An O atom (bonded to 2 In, 1 Ga and 1 Zn; 2.63 Å from the defect) at an O vacancy (charge +2; the missing O was bonded to 1 In, 1 Ga and 2 Zn; nearest metals Ga at 1.9 Å, In at 2.1 Å, Zn at 2.5 Å, Zn at 2.5 Å and In at 3.7 Å) in melt-quenched amorphous InGaZnO4 (quench rate 3 K/ps) was studied in LAK on r2SCAN geometries (remark: such values missed their lab check; a learned potential made the glass; the sign means little, as η is near 1), where its ¹⁷O quadrupolar coupling constant C_Q equals 3.25 MHz.
Within LAK on r2SCAN geometries, an O atom (bonded to 1 In and 3 Zn; 3.86 Å from the defect) at an O vacancy holding one H (charge -1; as H on metal; the missing O was bonded to 1 In and 3 Zn; nearest metals Zn at 1.6 Å, Zn at 1.8 Å, In at 2.0 Å, Zn at 2.2 Å and Zn at 3.1 Å) in amorphous mixed oxide of indium, gallium and zinc in the atomic proportions 5:1:6 (remark: such values missed their lab check; a learned potential made the glass; it may ionize in a larger cell; metals trap two of the electrons, and in HSE06 such forms are almost never as stable as charge +1) is found to have a ¹⁷O quadrupolar coupling constant C_Q of 1.50 MHz.
An O atom (bonded to 3 In at 2.08 to 2.17 Å) (the lower in coupling of 2 such) in amorphous mixed oxide of indium, gallium and zinc in the atomic proportions 10:1:1 (pristine structure from quench run 4) was studied in r²SCAN (remark: such values missed their lab check; a learned potential made the glass), where its ¹⁷O quadrupolar coupling constant C_Q equals 4.32 MHz and its η (EFG) equals 0.39.
Within HSE06 on r2SCAN geometries, an O atom (bonded to 1 In and 2 Ga at 1.84 to 2.07 Å) (the lower in coupling of 2 such) in amorphous In-Ga mixed oxide with a molar In-to-Ga ratio of 1:5 (pristine structure from quench run 1) (remark: such values missed their lab check; a learned potential made the glass) is found to have a ¹⁷O quadrupolar coupling constant C_Q of 4.89 MHz.
An O atom (bonded to 4 Zn; 2.82 Å from the defect) at an O vacancy holding one H (charge -1; as H on metal; the missing O was bonded to 1 Ga and 3 Zn; nearest metals Ga at 1.7 Å, Zn at 2.0 Å, Zn at 2.5 Å, Zn at 2.6 Å and Zn at 3.3 Å) in amorphous mixed oxide of indium, gallium and zinc in the atomic proportions 1:1:4 was studied in HSE06 on r2SCAN geometries (remark: such values missed their lab check; a learned potential made the glass; it may ionize in a larger cell; metals trap two of the electrons, and in HSE06 such forms are almost never as stable as charge +1; includes a lasting rearrangement of the glass; the sign means little, as η is near 1), where its ¹⁷O quadrupolar coupling constant C_Q equals 2.55 MHz.
Within r²SCAN, an O atom (bonded to 3 In and 1 Zn at 2.09 to 2.36 Å) in amorphous mixed oxide of indium, gallium and zinc in the atomic proportions 3:1:2 (pristine structure from quench run 4) (remark: such values missed their lab check; a learned potential made the glass) is found to have a ¹⁷O quadrupolar coupling constant C_Q of 3.60 MHz and a η (EFG) of 0.72.
An O atom (bonded to 4 Zn; 3.66 Å from the defect) at interstitial H (charge +1; as a hydroxyl; nearest metals Zn at 2.5 Å, Zn at 2.7 Å, Zn at 2.8 Å, Ga at 2.8 Å and Ga at 3.1 Å) in amorphous Ga-Zn oxide (Ga:Zn = 1:2) was studied in r²SCAN (remark: such values missed their lab check; a learned potential made the glass; includes a lasting rearrangement of the glass), where its ¹⁷O quadrupolar coupling constant C_Q equals 1.92 MHz and its η (EFG) equals 0.51.
An O atom (bonded to 3 In and 1 Ga; 2.79 Å from the defect) at interstitial H (charge -1; as H on metal; nearest metals In at 1.8 Å, In at 2.2 Å, In at 2.5 Å, In at 3.0 Å and In at 3.1 Å) in amorphous In-Ga mixed oxide with a molar In-to-Ga ratio of 3:1 was studied in r²SCAN (remark: such values missed their lab check; a learned potential made the glass; usually not the lowest form at this charge), where its ¹⁷O quadrupolar coupling constant C_Q equals 2.67 MHz and its η (EFG) equals 0.72.